Calculated properties

Q³ α-cristobalite SiO2(101) surface (4.9 SiOH nm⁻²), gain peak (mostly the O-H stretch of hydrogen-bonded OH bonded to Si) in the infrared difference spectrum (after less before, reacting groups only, field normal to the surface, 20 cm-1 line width) of the step O-SiMe3* + AlMe2(OiPr) → O-AlMe(OiPr)* + SiMe4 (earlier: SiMe3(NMe2) binds at O-H and loses NMe2 as HNMe2), supercell cross-section 1.6 nm² | r2SCAN+rVV10 (remark: not checked against measurements; the product may have lower forms) | per-cell gain in infrared absorption intensity, given as that of one equally tall line: 430 km/mol
Si(100)-p(2×2) (clean, buckled dimers), gain peak (mostly the umbrella of CH3 bonded to Si) in the infrared difference spectrum (after less before, reacting groups only, field normal to the surface, 20 cm-1 line width) of the step SiMe3(NMe2) → SiMe3* + NMe2*, supercell cross-section 1.2 nm² | r2SCAN+rVV10 (remark: not checked against measurements; the product may have lower forms) | per-cell gain in infrared absorption intensity, given as that of one equally tall line: 5.5 km/mol